{"compound": "monoclinic In₂Br₄ICl", "space_group": "#8", "system": "cell parameters taken from Sc₂Br₄ICl", "method": "rVV10", "frequency of the lowest Γ-point optical mode (negative values denote imaginary frequencies) [1/cm]": 48.20}
{"compound": "Ba2Sn3O8", "space_group": "C2/m", "system": "-0.75% biaxial strain in the (001) plane", "method": "HSE06", "frequency of the lowest Γ-point optical mode (negative values denote imaginary frequencies) [1/cm]": 95.93}
{"compound": "monoclinic PdAg", "space_group": "#12", "method": "PBEsol", "frequency of the lowest Γ-point optical mode (negative values denote imaginary frequencies) [1/cm]": 88.25}
{"compound": "rhombohedral TaMo₄", "space_group": "#166", "method": "HSE06", "frequency of the lowest Γ-point optical mode (negative values denote imaginary frequencies) [1/cm]": 185.8}
{"compound": "tetragonal BaLa₂Zn₃", "space_group": "#123", "method": "PET-MAD-S 1.6 (machine-learned potential)", "frequency of the lowest Γ-point optical mode (negative values denote imaginary frequencies) [1/cm]": 44.44}
{"compound": "orthorhombic TaW₂Mo", "space_group": "#44", "method": "HSE06", "remark": "doubtful: differences from other cells or methods may come from unequal k-meshes, smearings or other settings", "frequency of the lowest Γ-point optical mode (negative values denote imaginary frequencies) [1/cm]": 154.1}
{"compound": "orthorhombic Mg₂Zn₃S₄Se", "space_group": "#44", "method": "PBEsol", "frequency of the lowest Γ-point optical mode (negative values denote imaginary frequencies) [1/cm]": 49.62, "mean clamped-ion dielectric constant": 5.438, "mean phonon thermal conductivity κph at a temperature of 300 K [W/m·K]": 10.88, "lattice thermal conductivity (κxx + κyy + κzz)/3 at room temperature with one isotope per element [W/m·K]": 11.30, "zero-frequency electronic refractive index (directional average)": 2.332}
{"compound": "cubic Fe₂InGe", "space_group": "#225", "method": "SevenNet-0 (machine-learned potential)", "remark": "not the ground state", "frequency of the lowest Γ-point optical mode (negative values denote imaginary frequencies) [1/cm]": 54.84}